First-principles data

compound; space group; system; theory; remark; result
PdAl2; Fm-3m, no. 225; tungsten-on-palladium substitution, site fraction 1/16; LDA; doubtful: it includes the strain energy of another functional's geometry; energy of substitution 4.06 eV
Na6OTe2; P-3m1; neutral Te vacancy, 27-atom cell, from the pure elements; AM05; doubtful: it includes the strain energy of another functional's geometry; defect formation energy 3.51 eV
Al2TeSe4; I4/m, no. 87; neutral selenium-on-tellurium antisite defect, 28-site supercell, all Δμ = 0 relative to the elemental phases; optB88-vdW; -; defect formation energy 0.34 eV
TaMo2CN2; P-6m2, no. 187; (11-20) surface plane, 4.3 Å thick film; r²SCAN; -; "average distance from each atom to its closest neighbor 2.074 Å; slab thickness d between the centres of the outermost atoms 2.793 Å; separation of the closest pair of atoms 2.029 Å"
Zr3VC2; P63/mmc; neutral Zr interstitial, 36-atom cell; r²SCAN; not the ground state; maximum host-atom displacement 0.711 Å
Ni2AgSn; Ama2; -; PET-OMat-S (machine-learned potential); -; softest optical mode frequency at q = 0 (negative if unstable) 39.98 cm^-1
Hf2CrB6; P6/mmm; -; HSE; -; "DOS within ~0.2 eV of EF 0.129 states/eV per atom; spin polarisation near the Fermi level 36.54 %; largest on-site spin moment 2.705 Bohr magnetons"
Mg4Rh2PtAu; R-3m, no. 166; -; GGA-PBEsol; -; DOS within ~0.4 eV of EF 0.268 states/eV per atom
Fe2Rh2Pt5; Fmmm, no. 69; (001) surface plane, 11.5 Å thick film; r²SCAN; -; net magnetization 1.11 μ_B/atom
Au3Ag7; C2/m, no. 12; -; HSE12s; doubtful; DOS within ~0.2 eV of EF 0.183 states/eV per atom
FePt5; C2/m, no. 12; cobalt-on-platinum substitution (site 2 of 3), site fraction 1/40; r²SCAN; doubtful: the cells may be in different spin or electronic states, so their differences needn't come from the stated change; energy of substitution 0.20 eV
TaIrCo4; F-43m, no. 216; rhodium-on-cobalt substitution, site fraction 1/16; GGA-PBEsol; -; "DOS within ~0.4 eV of EF 1.371 states/eV per atom; spin polarisation near the Fermi level -44.88 %; net spin magnetization integrated over the cell 19.47 Bohr magnetons; largest on-site spin moment 1.311 Bohr magnetons"